Computed values

| formula | system | method | remark | adsorption energy of the reactant before it reacts (negative values mean binding) [eV] | ΔE<sub>rxn</sub> from the separated reactants to the product [eV] |
|---|---|---|---|---|---|
| otherwise hydrogen-terminated Si(110) surface | reaction AsH3(g) → AsH2* + H* (dissociative adsorption) at two top atoms that surface each other across a trough (bare Si and bare Si), A = 1.25 nm² per surface cell | RPBE//r2SCAN+rVV10 | not checked against measurements | 0.11 | -2.09 |